Calculated properties

Cs2AsBr5 [I4mm], neutral Br vacancy (site 2 of 2), 32-atom cell
functional: hybrid DFT (HSE06)
computed widest gap near the Fermi level: 2.278 eV
computed gap between filled and empty levels: 2.278 eV
net spin moment of the cell: 1 μB
largest spin moment on one atom: 0.555 μB

tetragonal intermetallic MgPdAu6 [I4/mmm, tetragonal], (100) surface plane, 8.0 Å film
functional: DFT (PBEsol)
computed band gap: 0.00 eV

Li3LaAt6 [C2], neutral Li vacancy (site 3 of 3), 30-atom cell, from the pure elements
functional: DFT (PBEsol)
defect formation energy: 2.73 eV

monoclinic GaAl2P2As [Cm, monoclinic], neutral P monovacancy (next to 3 Al and 1 Ga), 36-atom cell, from the pure elements
functional: hybrid DFT (HSE06)
remark: doubtful: it includes the strain energy of another functional's geometry
defect formation energy: 4.64 eV

triclinic strontium calcium silver oxide SrCaAg2O4 [P-1, triclinic]
functional: DFT (PBEsol)
energy of formation: -1.61 eV per atom

orthorhombic cesium copper selenide CsCuSe [Cmcm, orthorhombic], neutral Cs self-interstitial, 36-atom cell
functional: r2SCAN+D4
remark: doubtful
net spin moment of the cell: 0.250 μB
largest spin moment on one atom: 0.007 μB

tetragonal TiSiC2 [P-4m2, tetragonal]
functional: hybrid DFT (HSE06)
computed widest gap near the Fermi level: 1.623 eV
computed gap between filled and empty levels: 1.623 eV

tetragonal intermetallic MnFeNi14 [P4/mmm, tetragonal]
functional: DFT (PBEsol)
density of states within about 0.4 eV of the Fermi level: 1.314 states/eV per atom
spin polarisation near the Fermi level: -44.35 %
largest spin moment on one atom: 3.060 μB

ZrTi2Mn [P4/mmm]
functional: PET-OMat-S (machine-learned potential)
volume: 16.7 Å³ per atom

La2CoPtGe4 [Amm2], (010) surface, 8.6 Å film
functional: DFT (r2SCAN)
computed band gap: 0.00 eV

rhombohedral iron copper oxide FeCuO3 [R-3, rhombohedral]
functional: DFT (r2SCAN)
remark: not the ground state
energy of formation: -1.10 eV per atom

tetragonal intermetallic Ti4Ru5Sn [P4/mmm, tetragonal], (110) surface plane, 8.7 Å film
functional: vdW-DF-cx
density of states within about 0.2 eV of the Fermi level: 0.647 states/eV per atom

Sc3GaN4 [Pmmm], Si substituting for N (site 4 of 5), 12.5% Si
functional: DFT (PBEsol)
remark: doubtful
net spin moment of the cell: 0.080 μB
largest spin moment on one atom: 0.025 μB

monoclinic Cd4Hg2S3Te3 [Cm, monoclinic]
functional: DFT (PBEsol)
energy of formation: -0.34 eV per atom

cubic intermetallic TiVRuSn [F-43m, cubic], (110) surface plane, 11.1 Å film
functional: HSE12s
work function: 4.29 eV

rhombohedral intermetallic SrCa2Ni9 [R-3m, rhombohedral]
functional: DFT (PBEsol)
density of states within about 0.4 eV of the Fermi level: 1.136 states/eV per atom
spin polarisation near the Fermi level: -26.64 %
largest spin moment on one atom: 0.332 μB
energy of mixing from CaNi3 and SrNi3 in the R-3m structure: -2.484 meV/atom